DFT-HSE06 predicts that GePdNi2Si2 (P4mm) has a lowest zone-centre optic mode frequency (negative when imaginary) of 91.67 cm-1. r2SCAN+D3(BJ) predicts that ordered Mo₀.₅W₀.₅Se₁.₇₅S₀.₂₅ (Cm) (-1% strain applied along the [001] axis) has a lowest zone-centre optic mode frequency (negative when imaginary) of 24.63 cm-1. GAM gives Li3PO4 (I-42m) a lowest zone-centre optic mode frequency (negative when imaginary) of 237.8 cm-1, a mean high-frequency relative permittivity of 2.478, an orientationally averaged refractive index in the long-wavelength limit of 1.574 and a birefringence (ne − no) of 0.006. When Li3PO4 (lithiophosphate, Pmn21) is measured, the refractive index is 1.55 (at 589 nm, least principal value). PET-OMAD-S (machine-learned potential) gives Cu₃S₂Te₂Ti (Cmm2) a lowest zone-centre optic mode frequency (negative when imaginary) of 61.20 cm-1. DFT-r2SCAN predicts that ordered Al₀.₈Ga₀.₂N (Immm) (-3.6% biaxial strain in (001), no Poisson relaxation) has a lowest zone-centre optic mode frequency (negative when imaginary) of 191.6 cm-1, a mean high-frequency relative permittivity of 4.930 and an orientationally averaged refractive index in the long-wavelength limit of 2.220. SevenNet-l3i5+D3(BJ) (machine-learned potential) predicts that As₂Ga₄NSb (I4̄) has a lowest zone-centre optic mode frequency (negative when imaginary) of 68.79 cm-1. DFT-HSE06 predicts that CdO₆Ra₂Se (Fm3̄m) (in the Ra₂ZnSeO₆ lattice) has a lowest zone-centre optic mode frequency (negative when imaginary) of 108.8 cm-1. SOGGA predicts that AgNi₂Zn (P4/mmm) (at p = 6 GPa) has a lowest zone-centre optic mode frequency (negative when imaginary) of 149.6 cm-1. DFT-PBEsol predicts that In2Al3P2As3 (R3m) has a lowest zone-centre optic mode frequency (negative when imaginary) of 39.06 cm-1. DFT-HSE06 predicts that NiGa (Cmcm) has a lowest zone-centre optic mode frequency (negative when imaginary) of 59.10 cm-1. DFT-PBEsol gives CFO₃RbSr (P6̄m2) (biaxial ε∥ = -1%, (101̄0) plane) a lowest zone-centre optic mode frequency (negative when imaginary) of 84.30 cm-1, a mean high-frequency relative permittivity of 2.464 and an orientationally averaged refractive index in the long-wavelength limit of 1.570. HSE06+D3 gives bismuth sulfobromide (BiSBr) (P2₁/m) a lowest zone-centre optic mode frequency (negative when imaginary) of 38.60 cm-1. DFT-HSE06 gives In₃LaPt (I4mm) a lowest zone-centre optic mode frequency (negative when imaginary) of 36.25 cm-1. DFT-PBEsol predicts that CHfV₂ (Cmmm) has a lowest zone-centre optic mode frequency (negative when imaginary) of 156.0 cm-1. PET-OMAD-S+D3(BJ) (machine-learned potential) predicts that CaI₃PZn₂ (Pm) has a lowest zone-centre optic mode frequency (negative when imaginary) of 24.99 cm-1. DFT-PBEsol gives CdPb₃Sn₂Te₆ (Pm) (at p = 3 GPa) a lowest zone-centre optic mode frequency (negative when imaginary) of 13.12 cm-1. DFT-HSE06 predicts that HfRuNiSi2 (I-4m2) has a lowest zone-centre optic mode frequency (negative when imaginary) of 117.4 cm-1. DFT-HSE06 gives dicobalt carbide (Co₂C) (Pnnm) (-1.2% strain applied along the [100] axis) a lowest zone-centre optic mode frequency (negative when imaginary) of 143.8 cm-1. DFT-PBEsol gives ordered AlSb₀.₂₅As₀.₇₅ (P2₁) a lowest zone-centre optic mode frequency (negative when imaginary) of 69.56 cm-1. CHGNet 0.3.0 (machine-learned potential) predicts that Mg₂ScSn (P4/mmm) (+2.4% biaxial strain in (001), no Poisson relaxation) has a lowest zone-centre optic mode frequency (negative when imaginary) of 26.58 cm-1. DFT-HSE06 predicts that CuInY (P6₃/mmc) has a lowest zone-centre optic mode frequency (negative when imaginary) of 46.02 cm-1. DFT-HSE06 gives NaScTe₂ (P4̄2₁m) (in the ScAgTe₂ lattice) a lowest zone-centre optic mode frequency (negative when imaginary) of -69.44 cm-1. DFT-r2SCAN predicts that AsBeK₂PRb₂ (R3m) (-1% strain applied along the [112̄0] axis) has a lowest zone-centre optic mode frequency (negative when imaginary) of 37.67 cm-1, a mean high-frequency relative permittivity of 4.116 and an orientationally averaged refractive index in the long-wavelength limit of 2.029. PET-OMat-S (machine-learned potential) predicts that Ti3CN2 (Immm) has a lowest zone-centre optic mode frequency (negative when imaginary) of 236.4 cm-1. HISS gives IrNiPtV (Pmmm) (remark: doubtful) a lowest zone-centre optic mode frequency (negative when imaginary) of 127.2 cm-1. PET-OMat-S+D3(BJ) (machine-learned potential) gives Ca6SeS5 (P-62m) a lowest zone-centre optic mode frequency (negative when imaginary) of 123.9 cm-1. Stillinger-Weber (force field) gives ordered Cd₀.₄Hg₀.₆Te (R3m) (biaxial ε∥ = -3%, (0001) plane) a lowest zone-centre optic mode frequency (negative when imaginary) of 23.37 cm-1. DFT (LDA) gives HfN₂Zn (I4̄2d) a lowest zone-centre optic mode frequency (negative when imaginary) of 129.7 cm-1. DFT-r2SCAN gives NbNi4Ga (C2/m) (+2% biaxial strain in the (010) plane, other dimensions held) a lowest zone-centre optic mode frequency (negative when imaginary) of 103.3 cm-1. DFT-PBEsol gives NbTiSi (I4/mmm) a lowest zone-centre optic mode frequency (negative when imaginary) of 135.6 cm-1. PET-OMat-S (machine-learned potential) gives SnPb5Se6 (P-31m) a lowest zone-centre optic mode frequency (negative when imaginary) of -51.65 cm-1. DFT (LDA) predicts that ordered Si₀.₁Ge₀.₉ (I4̄m2) (-0.8% strain applied along the [110] axis) has a lowest zone-centre optic mode frequency (negative when imaginary) of 64.87 cm-1.